{"compound": "ordered Mg₀.₇₅Zn₀.₂₅Ga", "space_group": "P1̄, no. 2", "system": "neutral gallium on the zinc site (GaZn), 32-atom supercell, referenced to the pure elements", "method": "PBEsol", "defect formation energy [eV]": -0.11}
{"compound": "TiV₂Ir", "space_group": "P4₂/mmc, no. 131", "system": "neutral vanadium on the iridium site, 32-atom supercell, referenced to the pure elements", "method": "N12", "remark": "doubtful: it includes the strain energy of another functional's geometry", "defect formation energy [eV]": 2.38}
{"compound": "Ti₂TaRu₆Al₃", "space_group": "P3̄m1, no. 164", "system": "neutral missing ruthenium atom (VRu) (next to 4 Al, 3 Ta and 1 Ti), 36-atom supercell, referenced to the pure elements", "method": "PBEsol", "defect formation energy [eV]": 2.52}
{"compound": "Pd4Ge", "space_group": "Cmmm", "system": "neutral Pd vacancy (next to 2 Ge and 9 Pd), 30-atom cell, Ge-rich", "method": "PBEsol", "defect formation energy [eV]": 0.98}
{"compound": "Ta₅W", "space_group": "Cmmm, no. 65", "system": "neutral tantalum on the tungsten site (TaW), 24-atom simulation cell, Ta-rich chemical potentials", "method": "PET-MAD-S 1.6 (machine-learned potential)", "defect formation energy [eV]": 0.00}
{"compound": "Ti2Zn3Al3", "space_group": "Pmmm", "system": "neutral Al vacancy (site 2 of 3), 32-atom cell, from the pure elements", "method": "OFR2", "remark": "doubtful: it includes the strain energy of another functional's geometry", "defect formation energy [eV]": 2.17}
{"compound": "Nb₃Ru₇Ir₂", "space_group": "P4̄m2, no. 115", "system": "neutral missing niobium atom (VNb) (next to 4 Ir and 8 Ru), 48-atom supercell, referenced to the pure elements", "method": "r²SCAN", "defect formation energy [eV]": 4.74}
{"compound": "MoPtNi₂", "space_group": "I4/mmm, no. 139", "system": "neutral missing nickel atom (VNi), 32-atom supercell, referenced to the pure elements", "method": "r²SCAN", "defect formation energy [eV]": 1.59}
{"compound": "Ga₆PAs₂Sb₃", "space_group": "P3m1, no. 156", "system": "neutral oxygen in an interstitial position (Oᵢ), 48-atom supercell, referenced to the pure elements", "method": "LDA", "remark": "doubtful: it includes the strain energy of another functional's geometry", "defect formation energy [eV]": -1.46}
{"compound": "Sr₂MgIr₄Sb₃", "space_group": "P4̄m2, no. 115", "system": "neutral magnesium self-interstitial (Mgᵢ), 30-atom supercell, referenced to the pure elements", "method": "r²SCAN", "defect formation energy [eV]": 2.62}
{"compound": "RuPtAl₄", "space_group": "R3̄m, no. 166", "system": "neutral ruthenium on the aluminum site (RuAl) (4-fold site), 24-atom supercell, referenced to the pure elements", "method": "mBEEF", "remark": "doubtful: it includes the strain energy of another functional's geometry", "defect formation energy [eV]": 2.15}
{"compound": "La₂Rh₄GaSn₃", "space_group": "P4̄m2, no. 115", "system": "neutral missing rhodium atom (VRh) (site 2 of 3), 30-atom supercell, referenced to the pure elements", "method": "r²SCAN", "defect formation energy [eV]": 1.03}